DFT results

Formula; Space group; System; Theory; Remark; Work function [eV]; experiment
Hf3Ru2Pd; -; (101) film, about 12 Å thick ({310} on the underlying cubic axes), with Os for the outermost Ru; DFT (r2SCAN); -; 3.73; -
Ca3La4; -; (101) film, about 11 Å thick ({771} on the underlying cubic axes); DFT (r2SCAN); -; 2.85; -
(010)-oriented Al₇Co₂Fe₂ surface; C2/m; thickness t = 3.7 Å; DFT (r2SCAN); doubtful; 4.31; -
(101̄0)-oriented Al₃CoLa₃Si₂ surface; P6̄2m; thickness t = 12.2 Å; DFT (PBEsol); -; 2.79; -
RhY₂Si₂; -; film with its surfaces parallel to the (100) planes, approximately 13 Å thick, indexed in the unit cell of the ordered structure; N12; -; 3.09; -
(112̄0)-oriented CaBaAs₂ surface; P6̄m2; thickness t = 9.5 Å; DFT (r2SCAN); -; 2.57; -
(110)-oriented BSi₂P surface; I4̄2d; thickness t = 8.8 Å; DFT (r2SCAN); -; 4.81; -
Ni₃Ru₄; -; film with its surfaces parallel to the (100) planes, roughly 8 Å in thickness, a {221} face of the cubic parent, outermost ruthenium substituted with iron; HISS; doubtful; 3.96; -
(001)-oriented Al₅V₄ surface; I4/mmm; thickness t = 5.3 Å; hybrid DFT (HSE06); -; 4.31; -
(111)-oriented RuRb₂I₆ surface; Fm3̄m; thickness t = 12.7 Å; DFT (PBEsol); -; 5.28; -
(100)-oriented MoV₂B₄ surface; Immm; thickness t = 7.5 Å; DFT (PBEsol); -; 4.74; -
(001)-oriented W₄Ta₃ surface; I4/mmm; thickness t = 11.3 Å; r2SCAN+SOC; -; 4.11; -
(100)-oriented Nb₄SiBi₂ surface; I4/mcm; thickness t = 10.5 Å; rev-vdW-DF2; -; 4.51; -
(0001)-oriented In₃Rh₂ surface; P3̄m1; thickness t = 5.5 Å; r2SCAN+SOC; -; 4.52; -
(110)-oriented GaNiPdTi surface; F4̄3m; thickness t = 8.5 Å; DFT (PBEsol); -; 4.34; -
Ni3Cu2Al; P-3m1; (0001) surface, 18.5 Å film; hybrid DFT (HSE06); -; 4.84; -
AlB2-type BaGa2; P6/mmm; (11-20) surface, 8.7 Å film; hybrid DFT (HSE06); -; 2.99; -
(101)-oriented AgSr₂ surface; I4/mcm; thickness t = 13.2 Å; v2-sregTM; -; 2.64; -
(001)-oriented Ti₄TaC₅ surface; I4/m; thickness t = 6.5 Å; r2SCAN+SOC; -; 4.01; -
(101̄1)-oriented hexagonal HfB₂ surface; -; thickness t = 19.2 Å; DFT (PBEsol); -; 4.36; HfB2 (P6/mmm): work function = 3.83 eV
(010)-oriented Sn₂ZnSr surface; P2₁/m; thickness t = 9.0 Å; hybrid DFT (HSE06); -; 3.85; -
La2AsSb; -; (110) film, about 9 Å thick ({100} on the underlying cubic axes), with Sc for the outermost La; TM; doubtful; 4.53; -
MgIr8; -; (110) film, about 12 Å thick ({100} on the underlying cubic axes), with Co for the outermost Ir; hybrid DFT (HSE06); doubtful; 3.38; -
NbPd2Al3; P4/mmm; (101) surface, 8.5 Å film; r2SCAN+SOC; -; 4.37; -
(100)-oriented Mo₄W₂TaTi₂ surface; C2/m; thickness t = 19.1 Å; DFT (PBEsol); -; 4.28; -
Ni₃IrSe₈; P3̄m1; ultrathin sheet, 3L; MS-PBEl; -; 5.09; -
Ti2Sn3SSe9; Cm; sheet, 1 layer; rVV10; doubtful; 5.88; -
(112̄0)-oriented Al₂Pd₄TiHf surface; P6̄m2; thickness t = 4.2 Å; HISS; -; 4.52; -
Sc4TiSb5; -; (001) film, about 14 Å thick ({100} on the underlying cubic axes), with Zr for the outermost Sc; DFT-LDA; -; 4.16; -
(010)-oriented CuAu₂ surface; Pnma; thickness t = 8.0 Å; DFT (r2SCAN); doubtful; 4.83; -
TiSn2Se6; C2/m; sheet, 1 layer; rev-vdW-DF2; -; 5.90; -
Sr3P2; P-3m1; (10-10) surface, 17.6 Å film; DFT (PBEsol); -; 3.52; -